DFT results

## LaPdSi2 (Cmcm)
PET-OMat-S (machine-learned potential) results
enthalpy of formation: -0.87 eV atom⁻¹

## Cu<sub>3</sub>Sc<sub>2</sub>InO<sub>6</sub> (#12)
r²SCAN results
enthalpy of formation: -2.16 eV atom⁻¹

## IrRh<sub>2</sub>Co<sub>5</sub> (#139)
MACE-MPA-0 (machine-learned potential) results
enthalpy of formation: 0.06 eV atom⁻¹

## Ni<sub>2</sub>AuIn<sub>4</sub> (#166)
GGA-PBEsol results
enthalpy of formation: -0.14 eV atom⁻¹

## Ta<sub>2</sub>MoS<sub>5</sub>Se (#8)
DFT-LDA results
remark: doubtful: it includes the strain energy of another functional's geometry
enthalpy of formation: -1.11 eV atom⁻¹

## Hf<sub>2</sub>NbSb (#123)
r2SCAN+SOC results
remark: doubtful: it includes the strain energy of another functional's geometry
enthalpy of formation: -0.38 eV atom⁻¹

## corundum-type In<sub>2</sub>O<sub>3</sub>
r²SCAN results
enthalpy of formation: -1.83 eV atom⁻¹
measured: formation enthalpy -925.92 kJ/mol, or -1.9193 eV/atom (α, 298 K)

## NbWS<sub>3</sub>Se (#11)
r2SCAN+rVV10+SOC results
remark: doubtful: it includes the strain energy of another functional's geometry
enthalpy of formation: -1.04 eV atom⁻¹

## Mg<sub>4</sub>Pd<sub>2</sub>Ag<sub>3</sub> (#164)
HSE results
remark: doubtful: it includes the strain energy of another functional's geometry
enthalpy of formation: -0.46 eV atom⁻¹

## CaFeSn3 (I4mm)
DFT-LDA results
remark: doubtful: it includes the strain energy of another functional's geometry
enthalpy of formation: -0.17 eV atom⁻¹

## GeSi<sub>5</sub> (#31)
r²SCAN results
enthalpy of formation: 0.01 eV atom⁻¹

## BaCoTe2O8 (C2/m, no. 12)
r²SCAN results
enthalpy of formation: -1.38 eV atom⁻¹

## FrAuSe (#63)
HSE results
enthalpy of formation: -0.81 eV atom⁻¹

## La<sub>4</sub>YIn<sub>5</sub> (#123)
r2SCAN+D3(BJ)+SOC results
remark: doubtful: it includes the strain energy of another functional's geometry
enthalpy of formation: -0.65 eV atom⁻¹

## Pt3Pd7 (C2/m)
MS-PBEl results
remark: doubtful: it includes the strain energy of another functional's geometry
enthalpy of formation: -0.02 eV atom⁻¹

## SrIrGaO6 (P312)
GGA-PBEsol results
enthalpy of formation: -1.52 eV atom⁻¹